First-principles data

* (111)-oriented silicon surface, slab thickness 9.4 Å, H-passivated: DFT-PBEsol nucleus-to-nucleus film thickness excluding hydrogen atoms 6.997 Å, minimum interatomic distance excluding H atoms 2.344 Å